Calculated properties

Formula  Symmetry  Case  Functional  Result
Zn5Cd5S8Se2  Cm  neutral missing sulfur atom (site 4 of 8), supercell of 40 atoms  DFT (r2SCAN)  calculated widest gap near the Fermi level 1.838 eV; calculated gap between filled and empty levels 1.838 eV
Ti3Ba2Se8  C2/m  (110) slab, thickness t = 19.8 Å  hybrid DFT (HSE06)  calculated smallest direct gap 1.501 eV
GaSc3N4  Cmmm  neutral scandium-on-gallium antisite defect, supercell of 32 atoms  revM06  calculated widest gap near the Fermi level 3.156 eV; calculated gap between filled and empty levels 3.156 eV
AgAuHf  I4mm  neutral missing silver atom, 27-atom supercell, elemental reference states  BEEF-vdW  formation energy 0.98 eV